First-principles data

When Fe8Co2Si in C2/m is calculated with PET-OMat-S (machine-learned potential), the V/N is 11.3 Å³/atom.